Computed values

YGa4N5 (R-3m) was studied in SevenNet-0 (machine-learned potential), where its shear modulus (Hill average) equals 71.99 GPa, its Young's modulus (Hill average) equals 195.3 GPa, its elastic constant C11 equals 355.5 GPa, its elastic constant C12 equals 179.6 GPa, its elastic constant C13 equals 145.0 GPa and its elastic constant C33 equals 390.8 GPa.
Pd$_{2}$Fe$_{3}$ (R-3m, #166) was studied in EAM (force field), where its shear modulus (Hill average) equals 49.55 GPa, its Young's modulus (Hill average) equals 134.3 GPa, its elastic constant C11 equals 250.3 GPa, its elastic constant C12 equals 122.5 GPa, its elastic constant C13 equals 97.59 GPa and its elastic constant C33 equals 258.6 GPa.
Mn$_{2}$Co$_{4}$SnSb (R-3m, #166) was studied in PET-OMat-S (machine-learned potential), where its shear modulus (Hill average) equals 79.87 GPa, its Young's modulus (Hill average) equals 207.0 GPa, its elastic constant C11 equals 293.9 GPa, its elastic constant C12 equals 115.6 GPa, its elastic constant C13 equals 95.96 GPa and its elastic constant C33 equals 317.1 GPa.
Within PET-MAD-S 1.6 (machine-learned potential), Pd$_{4}$Al$_{3}$Ga (R3, #146) is found to have a shear modulus (Hill average) of 62.93 GPa, a Young's modulus (Hill average) of 164.2 GPa, an elastic constant C11 of 222.4 GPa, an elastic constant C12 of 97.44 GPa, an elastic constant C13 of 98.36 GPa and an elastic constant C33 of 230.4 GPa.
Within GFN1-xTB (tight binding), Zr2S3Se (P3m1) (remark: doubtful: it relaxed to a cell whose proportions differ from the given one's by over 8%) is found to have a shear modulus (Hill average) of 17.49 GPa, a Young's modulus (Hill average) of 47.16 GPa, an elastic constant C11 of 109.7 GPa, an elastic constant C12 of 51.14 GPa and an elastic constant C13 of 23.30 GPa.
Within MACE-MPA-0 (machine-learned potential), ScPbSe$_{2}$I (I-4m2, #119) is found to have a shear modulus (Hill average) of 12.87 GPa, a Young's modulus (Hill average) of 34.55 GPa, an elastic constant C11 of 49.65 GPa, an elastic constant C12 of 34.00 GPa, an elastic constant C13 of 24.04 GPa and an elastic constant C33 of 64.54 GPa.
Within PET-OMat-S (machine-learned potential), Cu$_{2}$Fe$_{2}$AsSb (P4mm, #99) is found to have a shear modulus (Hill average) of 38.26 GPa, a Young's modulus (Hill average) of 101.0 GPa, an elastic constant C11 of 142.8 GPa, an elastic constant C12 of 93.06 GPa, an elastic constant C13 of 50.88 GPa and an elastic constant C33 of 167.0 GPa.
Mn$_{3}$Co$_{3}$GaSi (P4mm, #99) was studied in SevenNet-l3i5 (machine-learned potential) (remark: doubtful: it relaxed to a cell whose proportions differ from the given one's by over 8%), where its shear modulus (Hill average) equals 69.99 GPa, its Young's modulus (Hill average) equals 189.3 GPa, its elastic constant C11 equals 282.5 GPa, its elastic constant C12 equals 146.5 GPa, its elastic constant C13 equals 205.6 GPa and its elastic constant C33 equals 249.4 GPa.
Ba$_{2}$NbSnO$_{6}$ (P4/mmm, #123) was studied in SevenNet-l3i5 (machine-learned potential), where its shear modulus (Hill average) equals 72.73 GPa, its Young's modulus (Hill average) equals 179.9 GPa, its elastic constant C11 equals 211.3 GPa, its elastic constant C12 equals 71.34 GPa, its elastic constant C13 equals 54.25 GPa and its elastic constant C33 equals 242.6 GPa.
Within MACE-MPA-0 (machine-learned potential), Sn6C5Ge (P31m) is found to have a shear modulus (Hill average) of 43.04 GPa, a Young's modulus (Hill average) of 114.2 GPa, an elastic constant C11 of 173.5 GPa, an elastic constant C12 of 89.88 GPa, an elastic constant C13 of 70.08 GPa and an elastic constant C33 of 178.5 GPa.
Within PET-OMAD-S (machine-learned potential), ScAlN$_{2}$ (R-3m, #166) is found to have a shear modulus (Hill average) of 147.5 GPa, a Young's modulus (Hill average) of 363.4 GPa, an elastic constant C11 of 449.0 GPa, an elastic constant C12 of 127.2 GPa, an elastic constant C13 of 97.33 GPa and an elastic constant C33 of 488.4 GPa.
Within Stillinger-Weber (force field), CdHgZnTe3 (P3m1) is found to have a shear modulus (Hill average) of 17.89 GPa, a Young's modulus (Hill average) of 47.56 GPa, an elastic constant C11 of 76.39 GPa, an elastic constant C12 of 36.23 GPa, an elastic constant C13 of 30.93 GPa and an elastic constant C33 of 70.35 GPa.
Within PET-OMat-S (machine-learned potential), Zr$_{6}$BSn$_{2}$ (P-62m, #189) is found to have a shear modulus (Hill average) of 60.37 GPa, a Young's modulus (Hill average) of 153.1 GPa, an elastic constant C11 of 187.3 GPa, an elastic constant C12 of 65.37 GPa, an elastic constant C13 of 81.13 GPa and an elastic constant C33 of 161.6 GPa.
In3Ga (Cmmm) was studied in PET-OMat-S (machine-learned potential), where its shear modulus (Hill average) equals 6.97 GPa, its Young's modulus (Hill average) equals 19.80 GPa, its Poisson's ratio (Hill average) equals 0.420, its longitudinal speed of sound in a polycrystal equals 2.732 km/s, its transverse speed of sound in a polycrystal equals 1.012 km/s and its elastic Debye temperature equals 116.6 K.
silicon (Si) (P = 1.5 GPa) was studied in PET-OMAD-S (machine-learned potential), where its shear modulus (Hill average) equals 50.78 GPa, its Young's modulus (Hill average) equals 129.2 GPa, its elastic constant C11 equals 143.7 GPa, its elastic constant C12 equals 69.73 GPa, its elastic constant C44 equals 62.82 GPa and its Poisson's ratio (Hill average) equals 0.272. In experiments on Si (Fd-3m) at ambient pressure, the shear modulus is 66.7 GPa (298 K, Voigt-Reuss-Hill average) and the Young's modulus is 161 GPa (polycrystal). In experiments on Si (cubic, Fd-3m) at ambient pressure, the C44 is 79.5 GPa (single crystal, 298 K, picosecond acoustics). In experiments on Si (diamond, Fd-3m) at ambient pressure, the C11 is 165.64 GPa (single crystal), the C12 is 63.9 GPa (single crystal, pure) and the Poisson's ratio is 0.22 (single crystal).
Sr$_{2}$FeNiO$_{6}$ (Fm-3m, #225) was studied in PET-OMat-S (machine-learned potential), where its shear modulus (Hill average) equals 66.34 GPa, its Young's modulus (Hill average) equals 167.9 GPa, its elastic constant C11 equals 214.8 GPa, its elastic constant C12 equals 71.86 GPa, its elastic constant C44 equals 63.12 GPa and its Poisson's ratio (Hill average) equals 0.266.
Within PET-OMat-S (machine-learned potential), TiAlN$_{2}$ (P3m1, #156) is found to have a shear modulus (Hill average) of 88.00 GPa, a Young's modulus (Hill average) of 228.8 GPa, an elastic constant C11 of 324.5 GPa, an elastic constant C12 of 126.2 GPa, an elastic constant C13 of 123.4 GPa and an elastic constant C33 of 322.2 GPa. In experiments on Ti0.5Al0.5N (alloy), the Young's modulus is 450 GPa (film, approximate, sputtered coating, residual stress -1.5 GPa).
Within PET-OMat-S (machine-learned potential), CdTi$_{2}$SiO$_{6}$ (P-3m1, #164) is found to have a shear modulus (Hill average) of 38.29 GPa, a Young's modulus (Hill average) of 105.6 GPa, an elastic constant C11 of 198.6 GPa, an elastic constant C12 of 146.0 GPa, an elastic constant C13 of 112.5 GPa and an elastic constant C33 of 184.6 GPa.
Within SevenNet-l3i5 (machine-learned potential), InGa2N3 (P63mc) is found to have a shear modulus (Hill average) of 71.78 GPa, a Young's modulus (Hill average) of 185.7 GPa, an elastic constant C11 of 251.4 GPa, an elastic constant C12 of 111.2 GPa, an elastic constant C13 of 83.37 GPa and an elastic constant C33 of 293.4 GPa.
Within PET-OMAD-S (machine-learned potential), Ta$_{2}$V$_{2}$CN$_{3}$ (P-6m2, #187) is found to have a shear modulus (Hill average) of 160.5 GPa, a Young's modulus (Hill average) of 411.5 GPa, an elastic constant C11 of 493.5 GPa, an elastic constant C12 of 169.6 GPa, an elastic constant C13 of 259.4 GPa and an elastic constant C33 of 474.6 GPa.
Within MACE-MPA-0 (machine-learned potential), Ba$_{2}$VTaO$_{6}$ (P4/mmm, #123) is found to have a shear modulus (Hill average) of 75.88 GPa, a Young's modulus (Hill average) of 193.4 GPa, an elastic constant C11 of 259.0 GPa, an elastic constant C12 of 102.6 GPa, an elastic constant C13 of 99.30 GPa and an elastic constant C33 of 184.7 GPa.
2H-copper gallium oxide was studied in PET-OMAD-S (machine-learned potential), where its shear modulus (Hill average) equals 55.49 GPa, its Young's modulus (Hill average) equals 149.4 GPa, its elastic constant C11 equals 234.6 GPa, its elastic constant C12 equals 87.87 GPa, its elastic constant C13 equals 102.4 GPa and its elastic constant C33 equals 487.0 GPa.
Within r2SCAN, Bi4Se3 (R-3m) is found to have a shear modulus (Hill average) of 15.41 GPa, a Young's modulus (Hill average) of 39.33 GPa, an elastic constant C11 of 73.26 GPa, an elastic constant C12 of 25.54 GPa, an elastic constant C13 of 20.97 GPa and an elastic constant C33 of 24.95 GPa.
Sc$_{3}$LaO$_{6}$ (R3, #146) was studied in MACE-MPA-0 (machine-learned potential), where its shear modulus (Hill average) equals 65.40 GPa, its Young's modulus (Hill average) equals 169.1 GPa, its elastic constant C11 equals 266.7 GPa, its elastic constant C12 equals 125.0 GPa, its elastic constant C13 equals 80.98 GPa and its elastic constant C33 equals 167.5 GPa.
HfZrNb$_{2}$Si$_{8}$ (Imm2, #44) was studied in MACE-MPA-0 (machine-learned potential), where its shear modulus (Hill average) equals 95.92 GPa, its Young's modulus (Hill average) equals 239.4 GPa, its Poisson's ratio (Hill average) equals 0.248, its longitudinal speed of sound in a polycrystal equals 6.915 km/s, its transverse speed of sound in a polycrystal equals 4.004 km/s and its elastic Debye temperature equals 528.0 K.
lithium gallium sulfide (LiGaS$_{2}$) (Pca2$_{1}$, #29) was studied in PET-OMAD-S+D3(BJ) (machine-learned potential), where its shear modulus (Hill average) equals 20.85 GPa, its Young's modulus (Hill average) equals 54.18 GPa, its highest zone-centre vibration of the computed cell equals 449.4 cm⁻¹, its energy relative to the Pna21 order equals 89.72 meV/atom, its Poisson's ratio (Hill average) equals 0.299 and its longitudinal speed of sound in a polycrystal equals 4.890 km/s.
Within PET-MAD-S 1.6 (machine-learned potential), NaMoSe$_{3}$ (Pm-3m, #221) is found to have a shear modulus (Hill average) of 4.76 GPa, a Young's modulus (Hill average) of 13.94 GPa, an elastic constant C11 of 69.34 GPa, an elastic constant C12 of 66.69 GPa, an elastic constant C44 of 10.33 GPa and a Poisson's ratio (Hill average) of 0.466.
Ga4AlP5 (R3m) was studied in PET-OMat-S+D3(BJ) (machine-learned potential), where its shear modulus (Hill average) equals 50.11 GPa, its Young's modulus (Hill average) equals 125.2 GPa, its elastic constant C11 equals 159.5 GPa, its elastic constant C12 equals 50.65 GPa, its elastic constant C13 equals 39.85 GPa and its elastic constant C33 equals 170.0 GPa.
Within PET-MAD-S 1.6 (machine-learned potential), ScYN2 (P3m1) is found to have a shear modulus (Hill average) of 133.8 GPa, a Young's modulus (Hill average) of 315.4 GPa, an elastic constant C11 of 333.6 GPa, an elastic constant C12 of 77.94 GPa, an elastic constant C13 of 73.14 GPa and an elastic constant C33 of 358.6 GPa.
Within SevenNet-l3i5+D3(BJ) (machine-learned potential), Sc$_{3}$Ga$_{2}$AlN$_{6}$ (Cm, #8) is found to have a shear modulus (Hill average) of 114.0 GPa and a Young's modulus (Hill average) of 288.9 GPa.
B$_{5}$AlSb$_{6}$ (Cm, #8) was studied in SevenNet-0 (machine-learned potential), where its shear modulus (Hill average) equals 32.37 GPa, its Young's modulus (Hill average) equals 87.47 GPa, its Poisson's ratio (Hill average) equals 0.351, its Vickers hardness (empirical estimate) equals 4.888 GPa, its longitudinal speed of sound in a polycrystal equals 4.979 km/s and its transverse speed of sound in a polycrystal equals 2.386 km/s.
CuZnO$_{2}$ (R3m, #160) was studied in MACE-MPA-0 (machine-learned potential), where its shear modulus (Hill average) equals 22.78 GPa, its Young's modulus (Hill average) equals 64.47 GPa, its elastic constant C11 equals 182.4 GPa, its elastic constant C12 equals 113.6 GPa, its elastic constant C13 equals 92.12 GPa and its elastic constant C33 equals 178.3 GPa.